Simulation summary

h-GaTe, free-standing 2D crystal, 2 layers thick
functional: DFT-LDA
energy of cleavage: 0.2 J m-2

GaS in R-3m, free-standing 2D crystal, thickness 1 layer
functional: rev-vdW-DF2
energy of cleavage: 0.3 J m-2